Calculated properties

LiF (Fm-3m), at 3 GPa; WC; electron effective mass: 0.89 m_e